{"formula": "N diffusion along the Σ17 (410)[001] symmetric tilt grain boundary in fcc Cu", "xc": "RPBE", "remark": "the same calculation in r2SCAN missed its lab check", "N interstitial migration barrier along [001] [eV]": 0.48, "N interstitial migration barrier along [1-40] [eV]": 1.24}
{"formula": "nitrogen interfacial diffusion at the coincidence-lattice interface of Rh(111) against O-terminated SiO₂ α-quartz (0001)", "case": "lattices matched 13:4 by surface cells, in-plane rotation 13.9°, SiO₂ lattice strained to fit by -1.5% and -1.5%", "xc": "DFT-PBEsol", "remark": "the same calculation in r2SCAN missed its lab check; an idealized interface; some host atoms leave their sites in the lowest form", "N interstitial migration barrier along [-101] [eV]": 0.90, "N interstitial migration barrier along [1-21] [eV]": 0.90}
{"formula": "N interface diffusion at the Ru(0001) ∥ TiN(111) CSL interface (Ti termination)", "case": "lattices matched 16:13 by surface cells, in-plane rotation 13.9°, TiN lattice strained to fit by 0.3% and 0.3%", "xc": "DFT-PBEsol", "remark": "the same calculation in r2SCAN missed its lab check; an idealized interface", "N interstitial migration barrier along [2-1-10] [eV]": 2.53, "N interstitial migration barrier along [01-10] [eV]": 2.53}